Within r2SCAN+rVV10 with HSE06 band edges, an orthorhombic CoGe2(111)/orthorhombic ScAlN2(100) [wurtzite (11-20)] stack (remark: this method failed a lab check: a barrier's change between two metals on one substrate) is found to have a Schottky barrier Φ_n of 1.85 eV and a Schottky barrier Φ_p of 2.35 eV.

Within HSE06+SOC, the GaP/GaAs interface, coherently strained to (001)-oriented GaAs0.5P0.5 is found to have a conduction band lineup (second layer measured from the first layer) of 0.00108 eV, a valence band lineup (first layer measured from the second layer) of -0.503 eV, a theoretical band gap of the first layer of 1.91 eV and a theoretical band gap of the second layer of 1.41 eV.

the 2D heterostructure PbI2/WSTe was studied in r2SCAN+rVV10 with HSE06 band edges, where its conduction band lineup (top layer measured from the bottom layer) equals -1.28 eV.

Within HSE06 with r2SCAN's spin-orbit shift, the 2D heterostructure GeH/arsenene is found to have a theoretical band gap of the bottom layer of 2.12 eV and a theoretical band gap of the top layer of 1.95 eV.

Within HSE06, Hf3SiO8 in P-43m, #215 is found to have a theoretical band-gap energy of 6.03 eV.

Within r2SCAN+rVV10, body-centered cubic Li(100) on a cubic AuZn(100) substrate is found to have a work of separation (WoS) of 2.40 J m⁻², a shortest distance across the interface of 2.55 Å and a work function difference (film minus the substrate) of -1.94 eV.

Within r2SCAN+rVV10, β-TeO3(01-12) on a tetragonal TlAlF4(001) substrate is found to have a work of separation (WoS) of 0.713 J m⁻², a shortest distance across the interface of 2.30 Å and an interface dipole of 3.24 eV.

Pa-3 MgTe2(100) on F-43m BAs(110) was studied in r2SCAN+rVV10, where its work of separation (WoS) equals 0.852 J m⁻², its shortest distance across the interface equals 2.29 Å and its interface dipole equals -0.318 eV.

Within r2SCAN+rVV10, ε-GaSe(0001) on a trigonal BaMg2Bi2(0001) substrate is found to have a work of separation (WoS) of 0.272 J m⁻², a shortest distance across the interface of 3.09 Å and an interface dipole of -0.194 eV.

face-centered cubic Pt(111) on a cubic RbCl(100) substrate was studied in r2SCAN+rVV10 (remark: this method failed a lab check: work of separation), where its work of separation (WoS) equals 0.519 J m⁻².

orthorhombic AlInN2(100) [wurtzite (11-20)] covered by defect chalcopyrite ZnAl2Se4(001), fit 2 was studied in r2SCAN+rVV10 with HSE06 band edges, where its valence band lineup (film measured from the substrate) equals -0.337 eV and its conduction band lineup (film measured from the substrate) equals 0.376 eV.

RbLaNb2O7 in P4/mmm was studied in r²SCAN, where its volumetric mass density equals 5.15 g/cm3, its energy above the convex hull of competing phases equals 20 meV atom⁻¹ and its cohesive energy per atom equals 6.49 eV/atom.

Within HSE06 with r2SCAN's spin-orbit shift, the 2D heterostructure WSSe/ZrS2 is found to have a theoretical band gap of the bottom layer of 1.98 eV and a theoretical band gap of the top layer of 1.90 eV.

P4/mmm K2PtCl4(111) on P4/mmm K2PdCl4(111) was studied in r2SCAN+rVV10, where its work of separation (WoS) equals 0.458 J m⁻², its shortest distance across the interface equals 3.18 Å and its interface dipole equals -0.142 eV.

Within r²SCAN, Lu on amorphous ZrO2 (remark: a learned potential made the glass) is found to have a work function Φ of the detached electrode of 3.15 eV and a work of separation with slabs frozen at the interface geometry of 5.14 J m⁻².

Within r2SCAN+rVV10, C2/m NbAs2(001) on C2/c MgGeO3(010) (remark: this method failed a lab check: work of separation) is found to have a work of separation (WoS) of 0.986 J m⁻².

Within r2SCAN+rVV10 with HSE06 band edges, P3121 B2O3(01-11) on Cmc21 BaMgF4(010) is found to have a valence band lineup (film measured from the substrate) of 1.54 eV and a conduction band lineup (film measured from the substrate) of 0.587 eV.

Within r2SCAN+rVV10 with HSE06 band edges, the 2D heterostructure MoTe2/MgPSe3 is found to have a conduction band lineup (top layer measured from the bottom layer) of -0.130 eV.

rhombohedral SrSn2As2(0001) on a hexagonal WSe2(0001) substrate was studied in r2SCAN+rVV10, where its shortest distance across the interface equals 3.55 Å and its interface dipole equals -0.0667 eV.

Within r2SCAN+rVV10, cubic Si(110) on a half-Heusler DyNiSb(110) substrate is found to have a work of separation (WoS) of 2.22 J m⁻², a shortest distance across the interface of 2.28 Å and an interface dipole of 1.38 eV.

Fm-3m Ag(111) on R-3c LaAlO3(0001), fit 3 was studied in r2SCAN+rVV10, where its shortest distance across the interface equals 2.35 Å and its interface dipole equals 1.31 eV.

Within r2SCAN+rVV10 with HSE06 band edges, orthorhombic Sc2Te3(001) covered by hexagonal CdS(11-20) is found to have a valence band lineup (film measured from the substrate) of -1.99 eV and a conduction band lineup (film measured from the substrate) of -0.126 eV.

cubic Ca(111) on a hexagonal ZnO(10-10) substrate, fit 4 was studied in r2SCAN+rVV10 (remark: this method failed a lab check: work of separation), where its work of separation (WoS) equals 2.04 J m⁻².

the As(0001)/1L ZrSe3 junction was studied in r2SCAN+rVV10 with HSE06 band edges (remark: this method failed a lab check: a barrier's change between two contacts, against spectra), where its Schottky barrier Φ_n equals 0.414 eV and its Schottky barrier Φ_p equals 0.810 eV.